We ran WC on Ta2Ti2CN (P-3m1) and found that its electronic density of states near the Fermi level (within about 0.2 eV) is 0.705 states/eV per atom.
We ran r²SCAN on Y2LuInO (P4/mmm) (at a pressure of 15 GPa) and found that its electronic density of states near the Fermi level (within about 0.2 eV) is 0.477 states/eV per atom.
We ran HSE on Zr4Ag3In (P4/mmm) and found that its electronic density of states near the Fermi level (within about 0.2 eV) is 0.869 states/eV per atom.
When TiAl3 (P63/mmc) is calculated with r²SCAN, the electronic density of states near the Fermi level (within about 0.2 eV) is 0.558 states/eV per atom.
We ran LDA on Sb2Al3P5 (I-4m2) (at 3 GPa) and found that its electronic density of states near the Fermi level (within about 0.2 eV) is 0.147 states/eV per atom.
We ran LDA on TaCu5 (Cmmm) and found that its electronic density of states near the Fermi level (within about 0.2 eV) is 0.611 states/eV per atom.
When AuZn2Ga (P4/mmm) is calculated with GGA-PBEsol, the electronic density of states near the Fermi level (within about 0.2 eV) is 0.278 states/eV per atom, the direction-averaged Drude plasma frequency is 7.824 eV, the in-plane Drude plasma frequency is 8.089 eV, the unscreened plasma frequency along c is 7.265 eV, the ρ × λ (directional average) is 9.700 10⁻¹⁶ Ω m² and the in-plane ρ0 × λ (⊥ c) is 9.000 10⁻¹⁶ Ω m².
We ran GGA-PBEsol on Ta4CN3 (P2/m) and found that its electronic density of states near the Fermi level (within about 0.2 eV) is 0.290 states/eV per atom, its G_VRH is 214.6 GPa, its VRH-averaged elastic modulus E is 536.1 GPa, its ν_VRH is 0.249, its longitudinal sound speed in the polycrystalline material is 6.475 km/s and its polycrystalline shear wave velocity is 3.742 km/s.
When NiAuAg2 (R3m) is calculated with OFR2, the electronic density of states near the Fermi level (within about 0.2 eV) is 0.648 states/eV per atom, the average Fermi velocity is 4.898 10⁵ m/s, the spin polarization near the Fermi level is -39.77 % and the max. atomic spin moment ms is 0.370 μ_B.
We ran LAK on LaTiP2 (R-3m) and found that its electronic density of states near the Fermi level (within about 0.2 eV) is 0.537 states/eV per atom and its average Fermi velocity is 4.251 10⁵ m/s.
We ran HISS on YNiRh (P-6m2) and found that its electronic density of states near the Fermi level (within about 0.2 eV) is 0.221 states/eV per atom, its average Fermi velocity is 4.234 10⁵ m/s, its G_VRH is 39.65 GPa, its VRH-averaged elastic modulus E is 107.6 GPa, its elastic stiffness c11 is 216.9 GPa and its elastic stiffness c12 is 150.9 GPa.
We ran HSE on BaLa2Se3 (P-3m1) and found that its electronic density of states near the Fermi level (within about 0.2 eV) is 0.312 states/eV per atom, its G_VRH is 31.12 GPa, its VRH-averaged elastic modulus E is 79.36 GPa, its elastic stiffness c11 is 96.54 GPa, its elastic stiffness c12 is 32.66 GPa and its elastic stiffness c13 is 45.11 GPa.
We ran r²SCAN on Ti4C2SiSn (P-6m2) and found that its electronic density of states near the Fermi level (within about 0.2 eV) is 0.395 states/eV per atom.
We ran GGA-PBEsol on TiNb2Mo5 (I4/mmm) and found that its electronic density of states near the Fermi level (within about 0.2 eV) is 0.740 states/eV per atom, its G_VRH is 89.73 GPa, its VRH-averaged elastic modulus E is 238.8 GPa, its elastic stiffness c11 is 406.2 GPa, its elastic stiffness c12 is 151.0 GPa and its elastic stiffness c13 is 148.6 GPa.
When HfPt3Zr4N2 (Fmmm) is calculated with r²SCAN, the electronic density of states near the Fermi level (within about 0.2 eV) is 0.779 states/eV per atom.
When Ta3NbW2Mo2 (Pmm2) is calculated with HSE, the electronic density of states near the Fermi level (within about 0.2 eV) is 0.614 states/eV per atom.
We ran LDA on CoNiP (P4/nmm) and found that its electronic density of states near the Fermi level (within about 0.2 eV) is 0.240 states/eV per atom.
We ran r²SCAN+rVV10 on Pd3Zn (Pm-3m) (biaxial ε∥ = +0.75%, (001) plane) and found that its electronic density of states near the Fermi level (within about 0.2 eV) is 0.995 states/eV per atom and its average Fermi velocity is 3.692 10⁵ m/s.
When Hf2Si (I4/mcm) is calculated with M06-SX, the electronic density of states near the Fermi level (within about 0.2 eV) is 0.164 states/eV per atom.
When PtNi3Al4 (Cmmm) is calculated with WC, the electronic density of states near the Fermi level (within about 0.2 eV) is 0.381 states/eV per atom.
We ran GGA-PBEsol on TaTiMoS6 (P3m1) and found that its electronic density of states near the Fermi level (within about 0.2 eV) is 0.409 states/eV per atom.
When HfLuB4 (Pmmm) (lattice parameters set to HfZrB4 values) is calculated with MVS, the electronic density of states near the Fermi level (within about 0.2 eV) is 0.171 states/eV per atom.
We ran AM05 on Ba2SrGa2 (P-3m1) and found that its electronic density of states near the Fermi level (within about 0.2 eV) is 0.736 states/eV per atom.
When B3N2As (P3m1) (at a pressure of 2 GPa) is calculated with r²SCAN, the electronic density of states near the Fermi level (within about 0.2 eV) is 0.073 states/eV per atom, the direction-averaged Drude plasma frequency is 3.026 eV, the in-plane Drude plasma frequency is 3.308 eV, the unscreened plasma frequency along c is 2.363 eV, the ρ × λ (directional average) is 34.56 10⁻¹⁶ Ω m² and the in-plane ρ0 × λ (⊥ c) is 29.68 10⁻¹⁶ Ω m².